Simulation summary

We ran DFT (r2SCAN) on orthorhombic PaTh2O6 (space group Immm, No. 71) and found that its largest atomic moment is 0.73 μB, its magnetisation is 0.00 T and its lead of parallel spins over the best other order is -9 meV per magnetic atom.
We ran r2SCAN+U+rVV10 on trigonal CrNiKF6 (space group P-31c, No. 163) and found that its volume is 15 Å³ per atom.
When cubic ThXeO4F4 (space group F-43m, No. 216) is calculated with r2SCAN+rVV10, the calculated band gap is 1.5 eV.
We ran r2SCAN+rVV10 on hexagonal ZnRbP (space group P63/mmc, No. 194) and found that its density is 3.92 g/cm³, its energy above competing phases is -88 meV/atom and its cohesive energy is 2.57 eV/atom.
When orthorhombic PtNiMo (space group Imm2, No. 44) is calculated with DFT (r2SCAN), the density is 14.17 g/cm³, the energy above competing phases is -2 meV/atom, the cohesive energy is 5.56 eV/atom and the states at Fermi level is 0.64 per eV per atom.
We ran DFT (PBE) on Li2Cu2HfS4 (space group Pma2) and found that its net magnetic moment is 0.0 μB per atom.
We ran DFT (r2SCAN) on trigonal Cs2CeP2O8 (space group P-3m1, No. 164) and found that its formation energy is -2.8 eV per atom.
When rhombohedral NpCr3Cs2O12 (space group R3, No. 146) is calculated with DFT (r2SCAN), the volume is 17 Å³ per atom.
We ran DFT (r2SCAN) on cubic Au3OsLu4 (space group Im-3m, No. 229) (no spin) and found that its calculated band gap is 0.0 eV.
We ran DFT (r2SCAN) on tetragonal ZnNb5Si2 (space group I4/mcm, No. 140) and found that its net magnetic moment is 0.0 μB per atom.
When Cs2CrSnCl6 (space group I4/mmm) is calculated with hybrid DFT (HSE06), the band gap by HSE06 is 1.52 eV.
When trigonal Ca2SeCl2 (space group P-3m1, No. 164) is calculated with r2SCAN+rVV10, the net magnetic moment is 0.0 μB per atom.